Computed values

We ran DFT (r2SCAN) on the (102) Cu2 Sc1 Si2 surface [I4/mmm, No. 139] and found that its specific surface energy is 1.56 J/m2.
We ran DFT (r2SCAN) on the (013) B2 Mo1 Ta1 surface [Amm2, No. 38] and found that its specific surface energy is 3.09 J/m2.
When the (01-11) Co2 Fe7 surface [P-3m1, No. 164] is calculated with DFT (r2SCAN), the specific surface energy is 2.78 J/m2.
When the (0001) Al2 As2 O7 Sr1 surface [R-3, No. 148] is calculated with DFT (r2SCAN) (remark: may be polar), the specific surface energy is 1.97 J/m2.
When the (001) Cd2 P3 Sb1 Si2 surface [C2, No. 5] is calculated with DFT (r2SCAN) (remark: may be polar), the specific surface energy is 0.81 J/m2.
When the (001) surface of RaAlSi5O2N7 [P1] is calculated with DFT (r2SCAN), the specific surface energy is 1.83 J/m2.
When the (311) Ni7 O8 surface [Fm-3m, No. 225] is calculated with DFT (r2SCAN) (remark: may be polar), the specific surface energy is 1.75 J/m2.
We ran DFT (r2SCAN) on the (101) orthorhombic lithium magnesium nitride surface and found that its specific surface energy is 1.12 J/m2.
When the (100) surface of MoZnAl2 [I4/mmm] is calculated with DFT (r2SCAN), the specific surface energy is 2.15 J/m2.
We ran DFT (r2SCAN) on the (100) Be1 Ca1 O5 Y2 surface [Pna21, No. 33] (remark: may be polar) and found that its specific surface energy is 1.75 J/m2.
When the (210) ordered Hg0.25Zn0.75Te surface [Pmn21, No. 31] is calculated with DFT (r2SCAN), the specific surface energy is 0.23 J/m2.
We ran DFT (r2SCAN) on the (011) surface of La3Mn4Sn4 [Immm] and found that its specific surface energy is 0.90 J/m2.
When the (111) Na2 O3 Zn2 surface [P43212, No. 96] is calculated with DFT (r2SCAN), the specific surface energy is 0.85 J/m2.
When the (11-23) ordered Cd0.8Zn0.2Te surface [R3m, No. 160] is calculated with r2SCAN+rVV10, the specific surface energy is 0.44 J/m2.
We ran DFT (r2SCAN) on the (100) Al1 Au2 Ga1 S4 surface [I-4, No. 82] (remark: perhaps lowered by a distortion) and found that its specific surface energy is 0.42 J/m2.
We ran DFT (r2SCAN) on the (211) Ge2 Ta1 Ti2 surface [P4/mbm, No. 127] and found that its specific surface energy is 1.94 J/m2.
We ran DFT (r2SCAN) on the (130) Bi1 Se4 Y6 surface [Cmcm, No. 63] and found that its specific surface energy is 0.61 J/m2.
When the (110) facet of manganese(II) fluoride (MnF2) [Pbcn, No. 60] is calculated with r2SCAN+U, the specific surface energy is 0.60 J/m2.
When the (010) K1 Na1 O7 S2 surface [P-1, No. 2] is calculated with r2SCAN+rVV10, the specific surface energy is 0.22 J/m2.
We ran DFT (r2SCAN) on the (221) Heusler Co2ZrAl surface and found that its specific surface energy is 2.49 J/m2.
We ran DFT (r2SCAN) on the (110) surface of VPt4 [I4/m] and found that its specific surface energy is 2.17 J/m2.
When the (110) surface of Ta3Al2Si4 [Fddd] is calculated with DFT (r2SCAN), the specific surface energy is 2.17 J/m2.
When the (0001) Au7 Tl2 surface [R-3m, No. 166] is calculated with DFT (r2SCAN), the specific surface energy is 0.59 J/m2.
We ran r2SCAN+rVV10 on the (100) facet of pyrophosphoryl fluoride (P2O3F4) [Pcca, No. 54] and found that its specific surface energy is 0.10 J/m2.
We ran DFT (r2SCAN) on the (210) Nd1 Ni1 Sn1 surface [Pnma, No. 62] (ISPIN = 1) and found that its specific surface energy is 1.14 J/m2.
We ran r2SCAN+rVV10 on the (111) facet of rubidium trisulfide (Rb2S3) [Cmc21, No. 36] and found that its specific surface energy is 0.30 J/m2.
When the (211) surface of Al2SbAs [I-42d] is calculated with r2SCAN+rVV10, the specific surface energy is 0.94 J/m2.
When the (10-1) Ni2 O9 V4 surface [Cc, No. 9] is calculated with DFT (r2SCAN), the specific surface energy is 1.24 J/m2.
When the (001) surface of Ba(SCN)2 [C2/c] is calculated with DFT (r2SCAN), the specific surface energy is 0.20 J/m2.
When the (231) surface of FeIr4 [I4/m] is calculated with DFT (r2SCAN), the specific surface energy is 2.68 J/m2.
We ran DFT (r2SCAN) on the (110) F6 In1 Na1 Tl2 surface [Fm-3m, No. 225] and found that its specific surface energy is 0.35 J/m2.
When the (110) N1 V8 surface [P42/mnm, No. 136] is calculated with DFT (r2SCAN), the specific surface energy is 2.69 J/m2.